La4RhPd (P4/mcc), (101) surface, 4.7 Å film | HSE06 (remark: doubtful: it includes the strain energy of another functional's geometry) | surface energy per unit area: 0.67 J/m2
Cu2GeSe3 (P31m) | HISS | density of states within about 0.4 eV of the Fermi energy: 0.096 states/eV per atom